Computed values

We ran r2SCAN+rVV10 on C on Se's site beside C on Se's site in the same plane in free-standing monolayer 2H-WSe2 (remark: not checked against measurements) and found that its binding energy (positive if they attract) (between neutral defects) is 0.03 eV.